Simulation summary

formula & space group & system & measured & functional & remark & formation energy per atom [eV per atom] \\
\hline
LiGeTaO$_5$ & C2/c & - & - & GGA-PBE & doubtful: it includes the strain energy of another functional's geometry & -2.28 \\
ordered Sn$_{0.375}$Si$_{0.375}$Ge$_{0.25}$ & Cm & - & - & GGA-PBE & - & 0.18 \\
Ba$_2$ZrRuO$_6$ & C2/m & - & - & MACE-MPA-0 (machine-learned potential) & - & -2.47 \\
4H(b)-TaSe$_2$ & - & two-dimensional structure, 1L & - & optB86b-vdW & doubtful: it includes the strain energy of another functional's geometry & -0.70 \\
ordered Sc$_{0.6}$In$_{0.2}$Al$_{0.2}$N & Imm2 & - & - & SevenNet-l3i5 (machine-learned potential) & - & -1.28 \\
Sb3AsO6 & P21 & - & - & PBE+D3 & doubtful: it includes the strain energy of another functional's geometry & -1.33 \\
MoP$_2$ & Cmc2$_1$ & - & - & r2SCAN+rVV10 & doubtful: it includes the strain energy of another functional's geometry & -0.58 \\
Si$_4$Ge$_3$C & P$\bar{4}$3m & - & - & GGA-PBEsol & - & 0.22 \\
Sn$_3$PtSe$_4$S$_4$ & C2/m & - & - & r²SCAN & doubtful: it includes the strain energy of another functional's geometry & -0.47 \\
CaSbAsO$_6$ & P312 & - & - & r²SCAN & - & -2.04 \\
ZnGeN$_2$ & R3m & - & - & SevenNet-l3i5 (machine-learned potential) & - & -0.06 \\
CrFeB$_8$ & P2/m & - & - & PET-OMat-S (machine-learned potential) & - & -0.24 \\
Ga$_3$PAsSb & P3m1 & - & - & r²SCAN & doubtful: it includes the strain energy of another functional's geometry & -0.34 \\
CoNiPd$_2$Si$_8$ & Pmmm & - & - & r²SCAN & - & -0.28 \\
ZrS & P4/nmm & - & - & PW91 & doubtful: it includes the strain energy of another functional's geometry & -1.47 \\
HfZr$_5$N$_6$ & C2/m & - & - & PET-OMat-S (machine-learned potential) & - & -1.82 \\
As2Te3 & - & sheet & - & PET-OMAD-S (machine-learned potential) & - & 0.11 \\
Na3As-type Na$_3$Sb & - & - & formation enthalpy -219.5 kJ/mol (298 K) & LDA & doubtful: it includes the strain energy of another functional's geometry & -0.45 \\
Zn4Te3Se & P-43m & - & - & rev-vdW-DF2 & doubtful: it includes the strain energy of another functional's geometry & -0.47 \\
ordered PdSi$_{0.5}$Ge$_{0.5}$ & Pmc2$_1$ & - & - & PET-OMAD-S (machine-learned potential) & - & -0.56 \\
As$_2$Se$_3$ & C2/m & - & As2Se3 (phase not stated): formation enthalpy -102.6 kJ/mol & r2SCAN+rVV10 & doubtful: it includes the strain energy of another functional's geometry & -0.11 \\
ordered Hg$_{0.6}$Zn$_{0.4}$Se$_{0.4}$Te$_{0.6}$ & R3m & - & - & MACE-MPA-0 (machine-learned potential) & - & -0.31 \\
CdGePAs & R3m & - & - & GGA-PBEsol & - & 0.01 \\
IrPtGeSi & Pmn2$_1$ & - & - & vdW-DF2 & doubtful: it includes the strain energy of another functional's geometry & -0.19 \\